Calculations on In substituting for Cd in zinc-blende CdSe [F-43m] (1 in 16) with r²SCAN (remark: doubtful: it includes the strain energy of another functional's geometry) yield an energy of substitution of 0.83 eV.
Calculations on Zr4GaAl3 [Pmmm] with MACE-MPA-0 (machine-learned potential) yield a ΔE_f of -0.47 eV per atom.
Calculations on a Br atom occupying a Se lattice site (Br_{Se}) in Ga2SeS [P-6m2] (substituted fraction x = 1/8) with PBE+D3(BJ) yield an energy of substitution of 0.81 eV.
With HSE06@PBE, we obtain for Mg3Se2S [Cmc21] a computed electronic band gap of 3.80 eV.
Calculations on an Al atom occupying a Si lattice site (Al_{Si}) in ZnSiSb2 [R3m] (substituted fraction x = 1/13) with PBEsol yield an energy of substitution of -0.74 eV.
With LDA, we obtain for the (100) facet of FeB-type titanium monosilicide (t_film = 9.8 Å) (remark: doubtful: it includes the strain energy of another functional's geometry) a surface energy γ of 2.62 J/m2.
As measured, Pd (Fm-3m) has a bulk modulus of 180.8 GPa (fcc). Calculations on fcc palladium with EAM (force field) yield a compression modulus of 195 GPa.
Calculations on Fe4O3F5 [Amm2] with LDA yield an electronic density of states near the Fermi level (within about 0.4 eV) of 0.421 states/eV per atom, a near-E_F spin polarization of -12.89 % and a maximum local spin moment of 3.663 μ_B.
Calculations on a Pb atom occupying a Sc lattice site (Pb_{Sc}) in scandium titanium oxide Sc2Ti2O7 [C2/m] (25% Pb doping) with PBEsol (remark: doubtful: the moment doesn't fit the electron count, so bands are partly filled on this k-mesh) yield a total spin magnetic moment of the cell of 0.656 μ_B and a maximum local spin moment of 0.086 μ_B.
Calculations on N substituting for O (site 3 of 3) in GeSi2O6 [C2] (16.7% N) with r2SCAN+D3(BJ) yield a total spin magnetic moment of the cell of 1 μ_B and a maximum local spin moment of 0.581 μ_B.
Calculations on a neutral Ge vacancy (next to 2 S and 2 Te) in Ge4STe3 [Pm] (32-atom cell, from the pure elements) with PBEsol yield an E_f of -0.10 eV.
With PBE, we obtain for a Se atom occupying a Sb lattice site (Se_{Sb}) (site 1 of 2) in In3As2Sb [Pm] (substituted fraction x = 1/4) (remark: doubtful) an energy of substitution of -0.58 eV.